Yb₂TeO₆ [P321]
functional: r2SCAN
sizes of spin moments (with spin-orbit coupling, Yb): 0.86 μB
net spin moment (with spin-orbit coupling): 1.83 μB per formula unit

Ba₂Zn₃GaAl₄ [P-4m2]
functional: r2SCAN
electrons per atom (filled shells, Ba 5p): 5.9
band centre from the Fermi level (filled shells, Ba 5p): -13.23 eV
electrons per atom (filled shells, Zn 3d): 10
band centre from the Fermi level (filled shells, Zn 3d): -7.33 eV
electrons per atom (filled shells, Ga 4s): 1.2
band centre from the Fermi level (filled shells, Ga 4s): -6.42 eV

SrAuZn₃ [I4mm]
functional: r2SCAN
nearest neighbours (Zn–Zn): 2.57 Å
nearest neighbours (Au–Zn): 2.61 Å
nearest neighbours (Sr–Au): 3.31 Å

AuRhF₆ [R-3]
functional: r2SCAN
mean Bader charge (Au): 1.51 e
mean Bader charge (Rh): 1.86 e
mean Bader charge (F): -0.56 e

AgSO₄ [P-1]
functional: r2SCAN
electron effective mass: 2.50 m_e

Hf3VPd12 [P4/mmm]
functional: r2SCAN
mean Bader basin volume (Hf): 12.4 Å³
mean Bader basin volume (V): 10.7 Å³
mean Bader basin volume (Pd): 16.7 Å³

Sr₂LaNpP₄ [P2/m]
functional: r2SCAN+rVV10
states at Fermi level with spin-orbit coupling: 0.24 per eV per atom

CeHf₃O₈ [P1]
functional: r2SCAN
shear modulus: 96.6 GPa
Young's modulus: 251 GPa
Poisson ratio: 0.30
density: 9.43 g/cm³
hydrostatic bulk modulus: 209 GPa
universal anisotropy index: 0.32